DFT results

| Compound | Case | Theory | Remark | On-site force constant of Ga (softest direction) [eV/Å²] | On-site force constant of Ga (intermediate direction) [eV/Å²] | On-site force constant of Ga (stiffest direction) [eV/Å²] |
|---|---|---|---|---|---|---|
| 4H-silicon carbide | Ga at the C position, 4H, on C(h), q = 0, 2S = 1 | hybrid DFT (HSE06) | rough, as its electronic state depends on the k-points; one k-point may split these falsely by several percent | 16.3 | 22.7 | 24.8 |